{"formula": "second transition state in the aqueous cleavage of the Sn-O bond of Sn(CH3)(OH)2-OSn(OH)2CH3 (a cluster model of a tin-oxo resist) by F⁻", "case": "3 further explicit waters, etchant at 1 mol/L, a path on which the metal first binds the new group; at this point: Sn-O breaks", "xc": "B3LYP-D4/C-PCM", "length of the Sn–O bond to the leaving group [Å]": 2.703, "magnitude of the imaginary vibrational frequency [1/cm]": 56}
{"formula": "intermediate in the aqueous cleavage of the Sn-O bond of Sn(OH)F2-OSn(OH)3 (a cluster model of SnO2) by H2O2 (keeping its O-O bond)", "case": "3 further explicit waters, etchant at 1 mol/L, a path on which the metal first binds the new group; at this point: with the bond whole and a new group other than water on the metal", "xc": "B3LYP-D4/C-PCM", "length of the Sn–O bond to the leaving group [Å]": 2.115}
{"formula": "the third transition state in the aqueous cleavage of the Sn-O bond of Sn(CH3)(OH)2-OSn(OH)2CH3 (a cluster model of a tin-oxo resist) by HF2⁻", "case": "3 further explicit waters, etchant at 1 mol/L, a path on which the metal first binds the new group; at this point: Sn-O breaks", "xc": "B3LYP-D4/C-PCM", "length of the Sn–O bond to the leaving group [Å]": 2.855, "magnitude of the imaginary vibrational frequency [1/cm]": 66}
{"formula": "the intermediate in the aqueous cleavage of the Sn-O bond of Sn(CH3)2(OH)-OSn(OH)2CH3 (a cluster model of a tin-oxo resist) by H2O2 (keeping its O-O bond)", "case": "3 further explicit waters, etchant at 1 mol/L, a path on which the metal first binds the new group; at this point: with the bond whole and a new group other than water on the metal", "xc": "B3LYP-D4/C-PCM", "length of the Sn–O bond to the leaving group [Å]": 2.098}